Computed values

Compound, Case, Functional, Remark, Bond length Cl-Nb [Å], Height above the adsorbate-free surface's top heavy atom [Å]
clean monoclinic HfO2(-111) slab, "Cl atom (in Cl4Nb; bonded to Nb) of reacted NbCl5 (split into Cl4Nb (on Hf and O) and Cl (on Hf)), 0.76 nm⁻² coverage", r²SCAN+rVV10, other products may be lower, 2.28, 3.4